DFT results

When the reaction In-O + NH3 → In-NH2 + H-O of one molecule with one In-O bond in a-InGaZnO$_4$ (one representative bond of length 2.19 Å between the attacked In (bound to 6 O) and the departing O (bound to 4 In, at 108°, 112° and 139° to the bond)) is calculated with r²SCAN+rVV10 (remark: a learned potential made the glass; the attacked bond doesn't fully break), the ZPE correction to the barrier measured from the separated reactants (free gas and empty glass) is 0.02 eV.
We ran r²SCAN+rVV10 on the reaction Ge-Se + HBr → Ge-Br + H-Se of one molecule with one Ge-Se bond in a-GeSe$_2$ (for cleavage of one 2.39 Å bond selected for a low transition-state energy, where the attacked Ge has 4 Se neighbors and the departing Se has 2 Ge neighbors, with an Ge–Se–Ge angle of 103°) (remark: a learned potential made the glass; the highest of 3 saddles; a higher saddle may lie on the way; counted from a lower form of the glass) and found that its ZPE correction to the barrier measured from the separated reactants (free gas and empty glass) is 0.01 eV.
When the etch step (*O)3SiF + Cl(g) → (*O)2SiClF + *O• (Cl• breaking the Si-O back bond, from the Si side) on a-SiO$_2$ surface, F surface density 4.1 nm⁻² (Si site with initial d(Si–F) = 1.56 Å and d(Si–O) = 1.61, 1.62, 1.63 Å, 1.45 nm² supercell) is calculated with r²SCAN+rVV10 (remark: one patch of a glass that a learned potential made; one site of one small amorphous model; the surface is metastable, as it has a lower form; without the halogen atom's spin-orbit coupling), the difference in zero-point vibrational energy between the transition state and the separated reactants is -0.02 eV, the ZPE correction to the adsorption energy before reaction is 0.01 eV and the ΔZPE of reaction (separated reactants → product) is -0.02 eV.